Within rev-vdW-DF2, adsorbed AlCl3 on Al3Sc(111) (mixed Al/Sc termination, Cl precoverage 8.6 nm⁻²) (periodic surface cell of 1.16 square nanometres) (remark: an adsorbed state may be short-lived) is found to have an adsorbate Al–Cl bond length of 2.08 Å.